## LaIrO<sub>3</sub> (space group Pnma, No. 62)
Boltzmann equation in r2SCAN results
wave-like tunneling fraction of the lattice thermal conductivity at 300 K from the Boltzmann transport equation with r2SCAN: 4.99 %
max-to-min anisotropy ratio of the phonon thermal conductivity at 300 K from r²SCAN BTE calculations: 1.25
r2SCAN BTE phonon thermal conductivity κ<sub>ph</sub> in the direction of poorest heat conduction at 300 K: 6.00 W/mK
mean phonon Γ/ω at 300 K (r2SCAN BTE): 2.26 %
mean phonon thermal conductivity at 300 K calculated with the r2SCAN functional: 6.6 W/mK

## InSiSe3 (space group P-31m)
Boltzmann equation in r2SCAN+rVV10 results
wave-like tunneling fraction of the lattice thermal conductivity at 300 K from the Boltzmann transport equation with r2SCAN: 3.58 %
max-to-min anisotropy ratio of the phonon thermal conductivity at 300 K from r²SCAN BTE calculations: 2.76
r2SCAN BTE phonon thermal conductivity κ<sub>ph</sub> in the direction of poorest heat conduction at 300 K: 1.54 W/mK
mean phonon Γ/ω at 300 K (r2SCAN BTE): 1.78 %
average κ<sub>lat</sub> (r2SCAN+vdW, 300 K): 3.4 W/mK

## Cs<sub>4</sub>HgGa<sub>12</sub>Sb<sub>6</sub>P<sub>4</sub> (space group R-3, No. 148)
Boltzmann equation in r2SCAN results
wave-like tunneling fraction of the lattice thermal conductivity at 300 K from the Boltzmann transport equation with r2SCAN: 12.24 %
max-to-min anisotropy ratio of the phonon thermal conductivity at 300 K from r²SCAN BTE calculations: 1.05
r2SCAN BTE phonon thermal conductivity κ<sub>ph</sub> in the direction of poorest heat conduction at 300 K: 1.28 W/mK
mean phonon Γ/ω at 300 K (r2SCAN BTE): 1.16 %
average κ<sub>L</sub> at 300 K (BTE, r2SCAN): 1.30 W/mK

## Bi2AsS2 (space group C2/m)
Boltzmann equation in r2SCAN+rVV10 results
wave-like tunneling fraction of the lattice thermal conductivity at 300 K from the Boltzmann transport equation with r2SCAN: 5.60 %
max-to-min anisotropy ratio of the phonon thermal conductivity at 300 K from r²SCAN BTE calculations: 2.96
r2SCAN BTE phonon thermal conductivity κ<sub>ph</sub> in the direction of poorest heat conduction at 300 K: 1.18 W/mK
mean phonon Γ/ω at 300 K (r2SCAN BTE): 3.15 %
average κ<sub>L</sub> at 300 K (BTE, r2SCAN): 2.01 W/mK

## Sn<sub>3</sub>GeO<sub>8</sub> (space group Immm, No. 71)
Boltzmann equation in r2SCAN results
wave-like tunneling fraction of the lattice thermal conductivity at 300 K from the Boltzmann transport equation with r2SCAN: 1.00 %
max-to-min anisotropy ratio of the phonon thermal conductivity at 300 K from r²SCAN BTE calculations: 1.56
r2SCAN BTE phonon thermal conductivity κ<sub>ph</sub> in the direction of poorest heat conduction at 300 K: 22.16 W/mK
mean phonon Γ/ω at 300 K (r2SCAN BTE): 1.00 %
average κ<sub>L</sub> at 300 K (BTE, r2SCAN): 26.52 W/mK

## Cd<sub>2</sub>Sn<sub>2</sub>SbP<sub>3</sub> (space group C2, No. 5)
Boltzmann equation in r2SCAN+rVV10 results
wave-like tunneling fraction of the lattice thermal conductivity at 300 K from the Boltzmann transport equation with r2SCAN: 0.55 %
max-to-min anisotropy ratio of the phonon thermal conductivity at 300 K from r²SCAN BTE calculations: 1.21
r2SCAN BTE phonon thermal conductivity κ<sub>ph</sub> in the direction of poorest heat conduction at 300 K: 7.62 W/mK
mean phonon Γ/ω at 300 K (r2SCAN BTE): 0.83 %
average κ<sub>lat</sub> (r2SCAN+vdW, 300 K): 8.4 W/mK

## chalcopyrite-ordered Ga<sub>2</sub>SbAs
Boltzmann equation in r2SCAN+rVV10 results
wave-like tunneling fraction of the lattice thermal conductivity at 300 K from the Boltzmann transport equation with r2SCAN: 1.00 %
max-to-min anisotropy ratio of the phonon thermal conductivity at 300 K from r²SCAN BTE calculations: 1.14
r2SCAN BTE phonon thermal conductivity κ<sub>ph</sub> in the direction of poorest heat conduction at 300 K: 19.90 W/mK
mean phonon Γ/ω at 300 K (r2SCAN BTE): 0.50 %
average κ<sub>L</sub> at 300 K (BTE, r2SCAN): 21.75 W/mK

## Cd<sub>2</sub>OS (space group I-42d, No. 122)
Boltzmann equation in r2SCAN results
wave-like tunneling fraction of the lattice thermal conductivity at 300 K from the Boltzmann transport equation with r2SCAN: 2.47 %
max-to-min anisotropy ratio of the phonon thermal conductivity at 300 K from r²SCAN BTE calculations: 1.09
r2SCAN BTE phonon thermal conductivity κ<sub>ph</sub> in the direction of poorest heat conduction at 300 K: 4.96 W/mK
mean phonon Γ/ω at 300 K (r2SCAN BTE): 1.26 %
mean phonon thermal conductivity at 300 K calculated with the r2SCAN functional: 5.2 W/mK